First-principles data

Calculations on H impurity at the fcc Ir Σ9 (114)[1-10] symmetric tilt GB (at interstitial sites, 0.8 atoms nm⁻² of solute) with r²SCAN (remark: a lower structure may exist) yield a shortest H-Ir contact of 1.74 angstrom, a Bader charge on the hydrogen solute of -0.07 e and an expansion normal to the boundary relative to the clean boundary of 0.02 angstrom.